Computed values

[r2SCAN] Mg6LaHf in P4/mmm, No. 123: phonon-induced electrical resistivity parallel to the basal plane at 300 K = 30.64 micro-ohm cm, phonon-induced electrical resistivity in the c direction at 300 K = 26.97 micro-ohm cm, electron-phonon mass enhancement parameter λ = 0.334, electron mean free path λ (300 K) = 6.939 nm
[r2SCAN] BaLaAu2As2 in P-3m1, No. 164, fixed BaLaNi2As2 cell: phonon-induced electrical resistivity parallel to the basal plane at 300 K = 50.03 micro-ohm cm, phonon-induced electrical resistivity in the c direction at 300 K = 462.7 micro-ohm cm, electron-phonon mass enhancement parameter λ = 0.410, electron mean free path λ (300 K) = 5.083 nm
[r2SCAN] SrW2Si2C in P4/mmm, No. 123: phonon-induced electrical resistivity parallel to the basal plane at 300 K = 40.69 micro-ohm cm, phonon-induced electrical resistivity in the c direction at 300 K = 137.2 micro-ohm cm, electron-phonon mass enhancement parameter λ = 0.704, electron mean free path λ (300 K) = 3.776 nm
[PBEsol] Y3Mg2In in P4/mmm, No. 123, fixed Y3Ag2In cell: phonon-induced electrical resistivity parallel to the basal plane at 300 K = 78.17 micro-ohm cm, phonon-induced electrical resistivity in the c direction at 300 K = 67.94 micro-ohm cm, electron-phonon mass enhancement parameter λ = 0.585, electron mean free path λ (300 K) = 2.666 nm